First-principles data

AgIn3Sb2Te2 (space group P-4m2) / DFT-r2SCAN / ρ_calc: 5.69 g/cm³ / formation energy ΔE_cp relative to the most competing phases: 7 meV per atom / atomization energy per atom: 2.77 eV atom⁻¹
AgRh(SO4)2 (space group C2/m, #12) / r2SCAN+rVV10 / ρ_calc: 4.62 g/cm³ / formation energy ΔE_cp relative to the most competing phases: -19 meV per atom / atomization energy per atom: 4.35 eV atom⁻¹